We ran hybrid DFT (HSE06) on vanadium (V, which isn't a vacancy) on Si's site next to interstitial F in 4H-SiC (P63mc) (4H polytype, charge -2, spin 1, on the hexagonal site of Si, about Cs symmetry, nucleus: Si with 4 C at 1.84 to 1.89 Å, 3.08 Å from the atom with the most spin, mean of 3 alike) (remark: the isotropic part lacks core polarization) and found that its isotropic ²⁹Si hyperfine coupling a is -14.8 MHz and its axial ²⁹Si hyperfine coupling b (A∥ = a + 2b) is -0.83 MHz.